Simulation summary

At the DFT-r2SCAN level, a neutral Ag vacancy in RbLiAg2Br4 (space group I222) (32-atom cell) shows an average outward relaxation of the first-neighbor shell around the defect of 0.240 Å and a maximum host-atom displacement of 0.430 Å.
At the DFT-r2SCAN level, a V_Pd[0] center (site 3 of 4) in Mg₂MoPd₉ (space group P4/mmm) (48-atom cell) shows an average outward relaxation of the first-neighbor shell around the defect of -0.027 Å and a maximum host-atom displacement of 0.066 Å.
At the DFT-r2SCAN level, a V_Pd[0] center (site 4 of 5) in NbPd₁₄Sc (space group P4/mmm) (32-atom cell) shows an average outward relaxation of the first-neighbor shell around the defect of -0.049 Å and a maximum host-atom displacement of 0.074 Å.
According to r2SCAN+D3(BJ), a V_O[0] center in BaH₄O₄P₂ (space group P2/c) (44-atom cell) has an average outward relaxation of the first-neighbor shell around the defect of -0.215 Å and a maximum host-atom displacement of 0.228 Å.
According to DFT-r2SCAN, a W_Ti[0] center (site 2 of 4) in C₁₀CrTi₈W (space group C2/m) (40-atom cell) has an average outward relaxation of the first-neighbor shell around the defect of -0.011 Å and a maximum host-atom displacement of 0.018 Å.
At the DFT-r2SCAN level, a neutral Nb vacancy in LuSi2NbO8 (space group I-4) (48-atom cell) shows an average outward relaxation of the first-neighbor shell around the defect of 0.126 Å and a maximum host-atom displacement of 0.252 Å.
According to DFT-r2SCAN, a V_Te[0] center in GeTe₄Zn₂ (space group I4̄2m) (35-atom cell) has an average outward relaxation of the first-neighbor shell around the defect of 0.247 Å and a maximum host-atom displacement of 0.604 Å.
According to DFT-r2SCAN, a V_Sr[0] center (12-fold site) in Mn₂O₇Sr₃ (space group I4/mmm) (48-atom cell) (remark: not the ground state) has an average outward relaxation of the first-neighbor shell around the defect of 0.059 Å and a maximum host-atom displacement of 0.067 Å.
At the DFT-r2SCAN level, a V_Pd[0] center (next to 6 Pd and 6 Pt) in Pd₅Pt₂ (space group C2/m) (28-atom cell) shows an average outward relaxation of the first-neighbor shell around the defect of -0.057 Å and a maximum host-atom displacement of 0.081 Å.
At the DFT-r2SCAN level, a V_Cu[0] center (next to 3 Sb) in AsCa₂Cu₂Sb (space group P6̄m2) (24-atom cell) shows an average outward relaxation of the first-neighbor shell around the defect of -0.103 Å and a maximum host-atom displacement of 0.103 Å.
At the DFT-r2SCAN level, a P_Zn[0] center in PPd₅Zn (space group P4/mmm) (28-atom cell) shows an average outward relaxation of the first-neighbor shell around the defect of 0.000 Å and a maximum host-atom displacement of 0.463 Å.
At the DFT-r2SCAN level, a V_Pt[0] center (next to 2 Hf, 8 Pt and 2 Sc) in HfPt₆Sc (space group P4/mmm) (32-atom cell) shows an average outward relaxation of the first-neighbor shell around the defect of -0.042 Å and a maximum host-atom displacement of 0.095 Å.